Q: What does DFT (PBEsol) give for Fe2Ni3Cu [P4/mmm] (-0.75% biaxial strain in the (110) plane)?
A: The magnetic moment is 1.10 μ_B/atom.